First-principles data

crystal & system & method & remark & result \\
\hline
freestanding (-101)-oriented monoclinic HfO2 (P21/c) thin film with a thickness of 8 cation layers & with 3 NH3 taken up on each face per 35 Å² cell & r²SCAN+rVV10 & not checked against measurements; some molecules are loosely bound and turn easily; sensitive to the arrangement of H & mean bond length of NH2 bound to 2 cations (at the face with the higher vacuum level) 2.29 Å; mean Bader charge of NH2 bound to 2 cations (at the face with the higher vacuum level) -0.62 e; mean Bader charge of NH3 bound to no cations (at the face with the higher vacuum level) 0.01 e; mean bond length of NH3 bound to 1 cation (at the face with the higher vacuum level) 2.32 Å; mean Bader charge of NH3 bound to 1 cation (at the face with the higher vacuum level) 0.04 e; mean bond length of O bound to 3 cations (at the face with the higher vacuum level) 2.09 Å \\
freestanding (010)-oriented monoclinic Hf0.5Zr0.5O2 (P21/c) thin film with a thickness of 6 cation layers & Hf and Zr in alternate planes, with 1 NH3 taken up on each face per 27 Å² cell & r²SCAN+rVV10 & not checked against measurements; sensitive to the arrangement of H & mean bond length of NH2 bound to 2 cations (at the face with the higher vacuum level) 2.23 Å; mean Bader charge of NH2 bound to 2 cations (at the face with the higher vacuum level) -0.57 e; mean bond length of O bound to 2 cations (at the face with the higher vacuum level) 2.03 Å; mean Bader charge of O bound to 2 cations (at the face with the higher vacuum level) -1.27 e; mean bond length of O bound to 3 cations (at the face with the higher vacuum level) 2.14 Å; mean Bader charge of O bound to 3 cations (at the face with the higher vacuum level) -1.33 e \\